Computed values

Task: estimate the r2SCAN result for an O atom (neighbours Ga at 1.82 Å (which has 3 O), Zn at 2.05 Å (4 O), Zn at 2.15 Å (4 O), In at 2.53 Å (5 O); 2.06 Å from the defect) at an O vacancy (charge +1; the missing O was bonded to 2 Ga and 1 Zn; nearest metals Ga at 1.6 Å, Ga at 1.8 Å, Zn at 2.0 Å, Zn at 3.1 Å and Ga at 3.7 Å) in amorphous InGaZnO4 of low density (5.24 g/cm³) (remark: a learned potential made the glass; this form is never the stable one in HSE06).
Answer: net s spin on the atom (in its PAW sphere) 0.004 electrons and net p spin on the atom (in its PAW sphere) 0.082 electrons